Calculated properties

We ran r²SCAN, against HSE06's band edges on F on O's site in thortveitite (Sc2Si2O7) (C2/m) and found that its depth of the donor charge transition level from the CBM is 1.32 eV, its acceptor ionisation energy (E$_{A}$ − E$_{V}$) is 5.07 eV and its depth of the deepest F level is 1.32 eV.